a Ga2AsSb(11-20) slab (space group R3m, rhombohedral) (4.2 Å film) was studied in DFT (PBEsol), where its average distance from each atom to its closest neighbor equals 2.478 angstrom, its distance between the top and bottom atomic planes of the slab equals 2.917 angstrom and its closest atom–atom distance equals 2.398 angstrom.

Within DFT-LDA, the (11-20) face of WN2 (tungsten dinitride) (space group P-6m2, hexagonal) (4.3 Å film) is found to have a WF of 4.13 eV.